Computed values

Ga$_2$Se$_2$S (Imm2, #44) by r2SCAN+rVV10 → density 4.62 g/cm³, energy above competing phases 7 meV/atom, cohesive energy 3.64 eV/atom
NiCa$_2$C$_2$ (C2/c, #15) by r²SCAN → shear modulus 24 GPa, Young's modulus 64 GPa
Mn4Al11 (P-1), no spin by r²SCAN → density 4.19 g/cm³, cohesive energy 3.66 eV/atom, states at Fermi level 0.427 per eV per atom
tetragonal Zn$_2$BaAs$_2$ by r2SCAN+rVV10 → density 6.13 g/cm³, energy above competing phases 27 meV/atom, cohesive energy 3.16 eV/atom, states at Fermi level 0.01 per eV per atom
quadruple perovskite Cr$_4$Cu$_3$YO$_{12}$ by r²SCAN → magnetic moment 0.00 μB per atom
Cd2MnTe3 (I-4m2), (100) surface by r²SCAN → surface energy 0.32 J/m²
MgCo$_4$Te$_4$O$_{12}$Br$_2$ (C2/c, #15) by r2SCAN+U+rVV10 → density 5.23 g/cm³, energy above competing phases -5 meV/atom
MnZnAg$_2$O$_4$ (P2/c, #13) by r2SCAN+U → formation energy -1.26 eV per atom
PtSi$_3$P$_2$ (P1, #1) by G0W0@HSE06 → least direct gap by G0W0 from HSE06 1.83 eV, excess of the least direct gap over the band gap by G0W0 from HSE06 0.64 eV
cubic magnesium germanide, light: 638, lifetime: 1, gap: G0W0, bands: semilocal by G0W0@r2SCAN, with r2SCAN's spin-orbit correction → calculated band gap in the cell 0.69 eV; vs experimental value: band gap = 0.57 eV (CaF2 type, indirect, optical)
YAsTe (Pnma) by r²SCAN → bulk modulus 68 GPa
InCuTi$_2$ (I4/mmm, #139), element: Ti by r²SCAN → mean screening shift of Ti 2p3/2 -0.26 eV
FeY$_6$Sb$_2$ (P$\bar{6}$2m, #189) by r²SCAN → shear modulus 32 GPa, Young's modulus 81 GPa
4H(a)-tantalum diselenide by vdW-DF3-opt2 → formation energy -0.82 eV per atom
LiPbF5 (C2/c), (010) surface by r²SCAN → surface energy 0.23 J/m²
YMnSn2 (#55) by r²SCAN → magnetic moment 0.94 μB per atom